First-principles data

Ti on Al's site in MgAl2O4 spinel (Fd-3m) was studied in hybrid DFT (HSE06), where its distance from the Ti atom to its nearest neighbour, O (charge +1) equals 1.94 Å, its displacement of the Ti atom from the lattice site (charge +1) equals 0.00 Å, its distance from the Ti atom to its nearest neighbour, O (charge 0) equals 1.99 Å, its displacement of the Ti atom from the lattice site (charge 0) equals 0.00 Å, its distance from the Ti atom to its nearest neighbour, O (charge -1) equals 2.11 Å and its displacement of the Ti atom from the lattice site (charge -1) equals 0.00 Å. Within DD-RSH-CAM, the Ti$_{i}$ defect in cubic Dy$_{2}$O$_{3}$ is found to have a distance from the Ti atom to its nearest neighbour, O (charge +4) of 1.79 Å, a distance from the Ti atom to its nearest neighbour, O (charge +3) of 1.98 Å, a distance from the Ti atom to its nearest neighbour, O (charge +2) of 2.17 Å, a distance from the Ti atom to its nearest neighbour, O (charge +1) of 2.25 Å, a distance from the Ti atom to its nearest neighbour, O (charge 0) of 2.20 Å and a distance from the Ti atom to its nearest neighbour, O (charge -2) of 2.16 Å.